Simulation summary

compound & symmetry & system & functional & remark & result & expt. \\
\hline
ZrTi$_{2}$SrO$_{6}$ & P4/mmm, no. 123 & - & r²SCAN & - & atomic volume 11.6 Å³ per atom & - \\
FeLaS$_{3}$ & R3m, no. 160 & under an applied pressure of 1.5 GPa & GGA-PBE & - & largest single-site spin moment (m$_{max}$) 2.498 Bohr magnetons & - \\
Co$_{4}$YCeSi$_{4}$ & C2/m, no. 12 & under biaxial strain of +2% in the (001) plane & LDA & - & energy relative to the unstrained structure 9.960 meV per atom; half-trace of the in-plane stress tensor (compression negative) 5.668 GPa & - \\
GaIn$_{2}$P$_{3}$ & P3m1, no. 156 & under biaxial strain of +1% in the (0001) plane & GGA-PBEsol & - & hole eff. mass (directional harmonic avg.) 0.145 m_0; energy relative to the unstrained structure 2.036 meV per atom; half-trace of the in-plane stress tensor (compression negative) 1.422 GPa & - \\
Al$_{4}$PSb$_{2}$As & Pmm2, no. 25 & under an applied pressure of 8 GPa & r²SCAN & - & lowest zone-center optical phonon frequency (negative if imaginary) 60.21 cm-1 & - \\
Cu$_{8}$O$_{3}$S & P$\bar{4}$2m, no. 111 & - & MACE-MPA-0+D3(BJ) (machine-learned potential) & doubtful: it relaxed to a cell whose proportions differ from the given one's by over 8% & E$_{form}$ -0.31 eV atom⁻¹ & - \\
W4S3Se5 & Cm & -3% uniaxial strain along [010] & PBE+D3(BJ) & - & atomic volume 18.5 Å³ per atom & - \\
PbSnGe$_{3}$SiN$_{8}$ & Pm, no. 6 & - & GGA-PBEsol & doubtful: it includes the strain energy of another functional's geometry & E$_{form}$ 0.00 eV atom⁻¹ & - \\
ScAl2N3 & P63mc & - & GGA-PBEsol & - & a 3.235 Å; c-axis length 15.42 Å; volumetric mass density 3.349 g/cm³; average nearest-neighbour interatomic distance 1.922 Å; smallest first-neighbour distance of scandium 2.002 Å; longest Sc–neighbour distance in the first coordination sphere 2.143 Å & - \\
Ga2Al2SbAs3 & R3m & +4.5% biaxial strain in the (11-20) plane, other dimensions held & GGA-PBEsol & - & average nearest-neighbour interatomic distance 2.549 Å; smallest first-neighbour distance of gallium 2.535 Å; longest Ga–neighbour distance in the first coordination sphere 2.682 Å & - \\
Cu$_{4}$Hf$_{3}$As$_{2}$ & P$\bar{6}$2m, no. 189 & - & PET-OMAD-S (machine-learned potential) & - & Hill shear modulus 56.13 GPa; Young's modulus E in the Hill approximation 148.9 GPa; elastic stiffness c11 200.8 GPa; elastic stiffness c12 97.50 GPa; elastic stiffness c13 124.7 GPa; elastic stiffness c33 191.4 GPa & - \\
Sn$_{2}$Cu$_{2}$AuAg$_{3}$ & Pm, no. 6 & under biaxial strain of +1.5% in the (010) plane & GGA-PBEsol & - & mean density of states in a window of roughly ±0.2 eV centred on E$_{F}$ 0.263 states/eV per atom; half-trace of the in-plane stress tensor (compression negative) 1.342 GPa & - \\
Bi$_{2}$SbTe$_{3}$ & P3m1, no. 156 & ε_[1$\bar{1}$00] = -1.2%, uniaxial & PBE+D3(BJ) & - & energy relative to the unstrained structure 0.736 meV per atom; axial stress under uniaxial loading (tensile positive) -0.590 GPa & - \\
SnSrO$_{3}$ & Imma, no. 74 & under biaxial strain of -0.75% in the (001) plane & PBE+D3(BJ) & - & energy relative to the unstrained structure 1.227 meV per atom; half-trace of the in-plane stress tensor (compression negative) -1.923 GPa & - \\
Ni & - & - & GGA-PBE & - & mean density of states in a window of roughly ±0.2 eV centred on E$_{F}$ 1.699 states/eV per atom; mean Fermi speed 2.770 10⁵ m/s; spin polarization P close to the Fermi level -79.73 %; Hill shear modulus 94.36 GPa; Young's modulus E in the Hill approximation 244.0 GPa; elastic stiffness c11 275.2 GPa & shear modulus = 76 GPa (fcc), Young's modulus = 200 GPa (fcc), C11 = 246.5 GPa (fcc) \\
ordered Hf$_{0.25}$Zr$_{0.75}$S$_{2}$ & - & 2D slab & r²SCAN & - & hole eff. mass (directional harmonic avg.) 0.279 m_0 & - \\
HgCdSeTe & R3m, no. 160 & ε_[0001] = -0.5%, uniaxial & LDA & - & energy relative to the unstrained structure 0.140 meV per atom; axial stress under uniaxial loading (tensile positive) -0.290 GPa & - \\
Li3SrAlTe4 & P-43m & +2% biaxial strain in the (001) plane & HSEsol & - & computed lowest direct bandgap 2.001 eV & - \\
ordered Mg$_{0.375}$Cd$_{0.625}$Te & Amm2, no. 38 & Amm2-ordered, unlike-pair fraction 38% & GGA-PBE & - & E$_{form}$ -0.61 eV atom⁻¹ & - \\
SnSi$_{11}$ & Cm, no. 8 & - & GGA-PBE & - & computed energy gap 0.16 eV & - \\
double perovskite TaLa$_{2}$LiO$_{6}$ & - & under biaxial strain of -2% in the (001) plane & GGA-PBEsol & - & atomic volume 12.4 Å³ per atom & - \\
HfZr2MoN4 & Pmm2 & - & SevenNet-l3i5 (machine-learned potential) & - & Hill shear modulus 86.67 GPa; Young's modulus E in the Hill approximation 234.6 GPa; Hill-averaged Poisson ratio 0.353; polycrystalline P-wave velocity 6.478 km s⁻¹; transverse acoustic velocity v$_{T}$ in polycrystalline form 3.086 km s⁻¹; θ$_{D}$ from elastic constants 455.2 K & - \\
TiSnBa$_{2}$O$_{6}$ & P4/mmm, no. 123 & - & GGA-PBEsol & doubtful & hole eff. mass (directional harmonic avg.) 1.151 m_0 & - \\
MnRuPt4Al2 & R-3m & - & PET-OMat-S (machine-learned potential) & - & E$_{form}$ -0.48 eV atom⁻¹ & - \\